First-principles data

| Crystal | Space group | Case | Method | Remark | Result |
|---|---|---|---|---|---|
| tetragonal ordered Zr0.2Ti0.8N (0 0 1) surface | I4/m | d_slab = 4.3 Å | DFT-PBE | doubtful | density of states within about 0.2 eV of the Fermi energy 0.482 states/eV per atom |
| orthorhombic PtNiGe2 (1 0 0) surface | Pmn21 | d_slab = 3.6 Å | WC | - | density of states within about 0.2 eV of the Fermi energy 0.443 states/eV per atom |
| hexagonal Mn3Sn (0001) surface | P63/mmc | d_slab = 4.3 Å | DFT-PBE | - | density of states within about 0.2 eV of the Fermi energy 1.093 states/eV per atom; electron spin polarization in an energy window around E_F -49.46 %; max. atomic spin moment m_s 3.109 μ_B |
| rhombohedral CoAgSi4 | R-3m | - | DFT-PBE | - | density of states within about 0.2 eV of the Fermi energy 0.453 states/eV per atom |
| orthorhombic Fe3Co (0 1 0) surface | Cmmm | d_slab = 8.1 Å | DFT-PBEsol | - | density of states within about 0.2 eV of the Fermi energy 0.902 states/eV per atom; electron spin polarization in an energy window around E_F -48.53 %; max. atomic spin moment m_s 2.753 μ_B |
| δ′-niobium(III) nitride (10-10) surface | P63/mmc | d_slab = 7.7 Å | DFT-PBEsol | - | density of states within about 0.2 eV of the Fermi energy 0.462 states/eV per atom |
| tetragonal RhAuPb4 | I422 | - | DFT-PBE | - | density of states within about 0.2 eV of the Fermi energy 0.508 states/eV per atom |
| trigonal PtCu5 (10-10) surface | P-3m1 | d_slab = 9.0 Å | DFT-PBEsol | - | density of states within about 0.2 eV of the Fermi energy 0.393 states/eV per atom |